## a free-standing (010) film of 6 cation layers cut from polar orthorhombic (Pca21) HfO2, polar axis c, with 1 NH3 taken up on each face per 26 Å² cell
r2SCAN on r2SCAN+rVV10 geometries results
remark: not checked against measurements
surface energy σ (mean of both faces, relative to the crystal and free NH3 at 0 K): 1.19 J/m^2
energy with respect to the bulk monoclinic (P21/c) phase and isolated NH$_3$ at 0 K: 387.4 meV per cation
bulk energy of the parent phase with respect to monoclinic P21/c bulk: 61.7 meV per cation
E$_{ads}$ per NH$_3$ on the clean slab (negative if exothermic): -1.463 eV

## free-standing (101) slab of polar orthorhombic (Pca21) ZrO$_2$ with 8 cation layers, c-axis polarization, per 37 Å² cell: 1 extra F⁻ on the positive side, 1 extra H⁺ on the negative side
r2SCAN+rVV10 results
remark: not checked against measurements
surface energy σ (mean of both faces, relative to the crystal and free HF at 0 K): 1.29 J/m^2
energy with respect to the bulk monoclinic (P21/c) phase and isolated HF at 0 K: 408.7 meV per cation
bulk energy of the parent phase with respect to monoclinic P21/c bulk: 34.8 meV per cation
formation energy per pair of surface charges from the clean film and HF (negative when energetically favoured): -3.938 eV